DFT results

r²SCAN run on Ni3Si in Pm-3m, migration of the lithium interstitial (remark: not checked against measurements) finished: barrier to migration parallel to the (001) plane = 0.31 eV, activation energy for migration in three dimensions = 0.59 eV, transition-state solution energy of Li, highest saddle, vs. elemental bulk Li = 4.02 eV
ωB97X-D3(BJ) run on gaseous Pt(C2Me2)(CO)2, name: (2-butyne)dicarbonylplatinum finished: min. Pt-C distance (centre to ligand) = 1.939 Å, maximum Pt–C distance (central atom to ligand) = 2.045 Å, angle subtended at Pt by two C atoms = 103 °, smallest C-Pt-C2Me2 angle = 128 degrees, largest C-Pt-C2Me2 angle = 129 degrees